First-principles data

Heusler Ag₂LiSn, Hf-for-Sn substitution, 1 in every 8 substituted by r2SCAN => DOS near EF (about ±0.4 eV) 0.276 states/eV per atom